DFT results

tetragonal Zr2O3 (dizirconium trioxide) (P-4m2, no. 115) by r²SCAN → spin polarisation of the current, negative for the minority spin 0.00 %, lowest plasma frequency of any direction 1.56 eV, highest plasma frequency of any direction 2.26 eV, resistivity times mean free path 44.6 10⁻¹⁶ Ω m², resistivity times mean free path, along the best axis 37.6 10⁻¹⁶ Ω m², resistivity times mean free path, along the worst axis 71.2 10⁻¹⁶ Ω m²
PdAu3H (P3m1) by r²SCAN → spin polarisation of the current, negative for the minority spin 0.00 %, lowest plasma frequency of any direction 7.10 eV, highest plasma frequency of any direction 8.28 eV, resistivity times mean free path 9.6 10⁻¹⁶ Ω m², resistivity times mean free path, along the best axis 8.7 10⁻¹⁶ Ω m², resistivity times mean free path, along the worst axis 12.2 10⁻¹⁶ Ω m²